Calculated properties

PBEsol gives Nb solute atom at the [1-10]-axis Σ11 symmetric tilt CSL boundary on the (113) plane of fcc Ir (one solute atom per 0.86 nm²) (remark: the same calculation in r2SCAN missed its lab check) a segregation energy from a substitutional site in bulk Ir (negative if bound) (most stable site) of -0.12 eV.